zircon LuVO4, (100) surface, 10.5 Å thick film; MACE-MPA-0 (machine-learned potential); surface energy: 0.66 J m-2
trigonal Ba2SrBi2 (space group P-3m1, no. 164); LMBJ; electron band mass: 0.46 m₀
hexagonal SrNiCuSi (space group P-6m2, no. 187), neutral Ni antisite on the Cu site, 32-atom cell, μi = μi(pure element); HSE06 (remark: doubtful: it includes the strain energy of another functional's geometry); formation energy: -0.47 eV
L12 TaCo3 (space group Pm-3m), Sb substituting for Ta, 12.5% Sb; SOGGA; near-Fermi-level density of states (DOS, window half-width ≈ 0.4 eV): 1.134 states/eV per atom